compound; system; theory; remark; rate coefficient for ionization by electron impact (Maxwell–Boltzmann distribution, k_BT_e = 2 eV) [m³/s]; rate coefficient for ionization by electron impact (Maxwell–Boltzmann distribution, k_BT_e = 3 eV) [m³/s]; rate coefficient for ionization by electron impact (Maxwell–Boltzmann distribution, k_BT_e = 5 eV) [m³/s]; rate coefficient for ionization by electron impact (Maxwell–Boltzmann distribution, k_BT_e = 10 eV) [m³/s]
gaseous AlMe2(NMe2); name: (dimethylamido)dimethylaluminium; binary-encounter-Bethe (BEB) theory on Hartree-Fock orbitals with an ωB97M-V threshold; not checked against measurements; 5.4e-16; 3.8e-15; 2.3e-14; 1.2e-13